Calculated properties

When a Si dangling bond (backed by two Ge and one Si) with added Br near the interface of HfO2/SiO2 on Si0.75Ge0.25(001) strained to Si (0.6 Å into the Si0.75Ge0.25 from interface 4, the lower (001) face of Si0.75Ge0.25 against SiO2) is calculated with hybrid DFT (HSE06) (remark: one site in one model; the site was built around H, so may be tight; a lower structure may be missing; not checked against measurements), the passivation reaction energy (negative if exothermic) exchanging atoms with Br2 molecules (Fermi level at mid-gap of Si0.75Ge0.25) is -1.07 eV and the passivation reaction energy (negative if exothermic) from HBr, releasing 1/2 H2 (Fermi level at mid-gap of Si0.75Ge0.25) is -0.53 eV.